We ran r2SCAN+rVV10 on P<sub>2</sub>PtTi<sub>3</sub> (Pmma, no. 51) and found that its ρ<sub>calc</sub> is 7.07 g/cm^3, its energy relative to the most stable decomposition products is 81 meV/atom, its energy of cohesion is 5.82 eV/atom and its N(E<sub>F</sub>) is 0.75 per eV per atom.
When MoN<sub>4</sub>Sc<sub>4</sub> (P4mm, no. 99) is calculated with r2SCAN, the ρ<sub>calc</sub> is 5.15 g/cm^3, the energy relative to the most stable decomposition products is 47 meV/atom, the energy of cohesion is 6.43 eV/atom and the N(E<sub>F</sub>) is 0.08 per eV per atom.
We ran r2SCAN on L12 Pt<sub>3</sub>Sn (Pm-3m, no. 221) and found that its ρ<sub>calc</sub> is 17.92 g/cm^3, its energy relative to the most stable decomposition products is -48 meV/atom, its energy of cohesion is 5.47 eV/atom and its N(E<sub>F</sub>) is 0.30 per eV per atom.
When BiNi<sub>2</sub>O<sub>6</sub>Ti (C2, no. 5) is calculated with r2SCAN+U+rVV10, the ρ<sub>calc</sub> is 6.44 g/cm^3 and the energy relative to the most stable decomposition products is 135 meV/atom.
When AgCoGe<sub>2</sub>Sn (P2/c, no. 13) is calculated with r2SCAN, the ρ<sub>calc</sub> is 8.14 g/cm^3, the energy relative to the most stable decomposition products is 132 meV/atom, the energy of cohesion is 3.63 eV/atom and the N(E<sub>F</sub>) is 0.39 per eV per atom.
When LiTe<sub>4</sub>Ti<sub>2</sub> (R-3m, no. 166) is calculated with r2SCAN+rVV10, the ρ<sub>calc</sub> is 5.35 g/cm^3, the energy relative to the most stable decomposition products is 64 meV/atom, the energy of cohesion is 3.93 eV/atom and the N(E<sub>F</sub>) is 0.27 per eV per atom.
We ran r2SCAN+rVV10 on Mo<sub>2</sub>S<sub>6</sub>V (Cmcm, no. 63) and found that its ρ<sub>calc</sub> is 4.55 g/cm^3, its energy of cohesion is 4.92 eV/atom and its N(E<sub>F</sub>) is 0.389 per eV per atom.
We ran r2SCAN on BiNi<sub>2</sub>V (P6<sub>3</sub>/mmc, no. 194) and found that its ρ<sub>calc</sub> is 10.20 g/cm^3, its energy relative to the most stable decomposition products is 347 meV/atom, its energy of cohesion is 3.89 eV/atom and its N(E<sub>F</sub>) is 0.67 per eV per atom.
We ran r2SCAN+U on AlO<sub>4</sub>V<sub>2</sub> (Cm, no. 8) and found that its ρ<sub>calc</sub> is 4.54 g/cm^3 and its energy relative to the most stable decomposition products is -49 meV/atom.
When CaF<sub>6</sub>Mn<sub>2</sub> (Ccce, no. 68) is calculated with r2SCAN+U, the ρ<sub>calc</sub> is 3.91 g/cm^3 and the energy relative to the most stable decomposition products is 20 meV/atom.
When CrMnNbO<sub>6</sub> (P4<sub>2</sub>nm, no. 102) is calculated with r2SCAN+U, the ρ<sub>calc</sub> is 5.29 g/cm^3 and the energy relative to the most stable decomposition products is 10 meV/atom.
We ran r2SCAN on O<sub>2</sub>SnZr<sub>2</sub> (I4/mmm, no. 139) and found that its ρ<sub>calc</sub> is 6.93 g/cm^3, its energy relative to the most stable decomposition products is 136 meV/atom, its energy of cohesion is 6.41 eV/atom and its N(E<sub>F</sub>) is 0.43 per eV per atom.
We ran r2SCAN on Ru<sub>7</sub>Si<sub>8</sub> (Pm-3m, no. 221) and found that its ρ<sub>calc</sub> is 7.97 g/cm^3, its energy relative to the most stable decomposition products is 128 meV/atom, its energy of cohesion is 5.94 eV/atom and its N(E<sub>F</sub>) is 0.40 per eV per atom.
We ran r2SCAN+rVV10 on Ru2Ag3As5 (P-1) and found that its ρ<sub>calc</sub> is 8.56 g/cm^3, its energy relative to the most stable decomposition products is 66 meV/atom, its energy of cohesion is 4.03 eV/atom and its N(E<sub>F</sub>) is 0.19 per eV per atom.
When CuHfO<sub>6</sub>Y<sub>2</sub> (P2<sub>1</sub>/c, no. 14) is calculated with r2SCAN, the ρ<sub>calc</sub> is 7.06 g/cm^3, the energy relative to the most stable decomposition products is 48 meV/atom and the energy of cohesion is 6.76 eV/atom.
When CaSc<sub>2</sub>Si<sub>2</sub> (Cmmm, no. 65) is calculated with r2SCAN, the ρ<sub>calc</sub> is 2.74 g/cm^3, the energy relative to the most stable decomposition products is 170 meV/atom, the energy of cohesion is 4.47 eV/atom and the N(E<sub>F</sub>) is 0.58 per eV per atom.
We ran r2SCAN+rVV10 on Mn<sub>2</sub>Sb<sub>4</sub>Zn<sub>3</sub> (P3m1, no. 156) and found that its ρ<sub>calc</sub> is 6.31 g/cm^3, its energy relative to the most stable decomposition products is 96 meV/atom, its energy of cohesion is 2.61 eV/atom and its N(E<sub>F</sub>) is 0.19 per eV per atom.
We ran r2SCAN on HfTiMn3Si (R3m) and found that its ρ<sub>calc</sub> is 8.08 g/cm^3, its energy relative to the most stable decomposition products is 46 meV/atom, its energy of cohesion is 4.62 eV/atom and its N(E<sub>F</sub>) is 0.63 per eV per atom.
When MnFeGa2 (R-3m) is calculated with r2SCAN, the ρ<sub>calc</sub> is 7.57 g/cm^3, the energy relative to the most stable decomposition products is 42 meV/atom, the energy of cohesion is 3.53 eV/atom and the N(E<sub>F</sub>) is 0.44 per eV per atom.
We ran r2SCAN on Ga<sub>2</sub>O<sub>3</sub>Pd (P-1, no. 2) and found that its ρ<sub>calc</sub> is 7.07 g/cm^3, its energy relative to the most stable decomposition products is 86 meV/atom, its energy of cohesion is 4.70 eV/atom and its N(E<sub>F</sub>) is 0.16 per eV per atom.
When Nb<sub>2</sub>O<sub>5</sub>V (P-1, no. 2) is calculated with r2SCAN+U, the ρ<sub>calc</sub> is 5.48 g/cm^3 and the energy relative to the most stable decomposition products is 81 meV/atom.
We ran r2SCAN+rVV10 on GeSc<sub>2</sub>Se<sub>5</sub> (C2/c, no. 15) and found that its ρ<sub>calc</sub> is 4.81 g/cm^3, its energy relative to the most stable decomposition products is 138 meV/atom and its energy of cohesion is 4.46 eV/atom.
When MoPSb (C2/m, no. 12) is calculated with r2SCAN+rVV10, the ρ<sub>calc</sub> is 7.43 g/cm^3, the energy of cohesion is 4.16 eV/atom and the N(E<sub>F</sub>) is 0.36 per eV per atom.
When MgMnO<sub>6</sub>Tc<sub>2</sub> (R3, no. 146) is calculated with r2SCAN+U, the ρ<sub>calc</sub> is 5.60 g/cm^3 and the energy relative to the most stable decomposition products is 15 meV/atom.
When CrHfO<sub>7</sub>Ti (P2/c, no. 13) is calculated with r2SCAN+rVV10, the ρ<sub>calc</sub> is 5.00 g/cm^3, the energy relative to the most stable decomposition products is 47 meV/atom and the energy of cohesion is 6.34 eV/atom.
When Cs<sub>2</sub>HgS<sub>2</sub> (Cmmm, no. 65) is calculated with r2SCAN+rVV10, the ρ<sub>calc</sub> is 4.62 g/cm^3, the energy relative to the most stable decomposition products is 32 meV/atom and the energy of cohesion is 2.71 eV/atom.
We ran r2SCAN on ScFeC (P42/mmc) and found that its ρ<sub>calc</sub> is 4.62 g/cm^3, its energy relative to the most stable decomposition products is 137 meV/atom and its N(E<sub>F</sub>) is 0.44 per eV per atom.
We ran r2SCAN on CuMo<sub>2</sub>Pd (Pmm2, no. 25) and found that its ρ<sub>calc</sub> is 10.46 g/cm^3, its energy relative to the most stable decomposition products is 194 meV/atom, its energy of cohesion is 4.68 eV/atom and its N(E<sub>F</sub>) is 0.59 per eV per atom.
When AlAsIn<sub>2</sub>Se<sub>3</sub> (Cm, no. 8) is calculated with r2SCAN+rVV10, the ρ<sub>calc</sub> is 4.96 g/cm^3, the energy relative to the most stable decomposition products is 34 meV/atom and the energy of cohesion is 3.56 eV/atom.
We ran r2SCAN on GaH<sub>4</sub>Na (Cmcm, no. 63) and found that its ρ<sub>calc</sub> is 2.06 g/cm^3, its energy relative to the most stable decomposition products is -17 meV/atom and its energy of cohesion is 2.37 eV/atom.
We ran r2SCAN on Ag<sub>3</sub>B<sub>7</sub>ClO<sub>13</sub> (F-43c, no. 219) and found that its ρ<sub>calc</sub> is 4.54 g/cm^3, its energy relative to the most stable decomposition products is 10 meV/atom and its energy of cohesion is 5.71 eV/atom.
When Mg<sub>3</sub>O<sub>5</sub>Ti (Pbam, no. 55) is calculated with r2SCAN, the ρ<sub>calc</sub> is 3.77 g/cm^3, the energy relative to the most stable decomposition products is 81 meV/atom and the energy of cohesion is 5.71 eV/atom.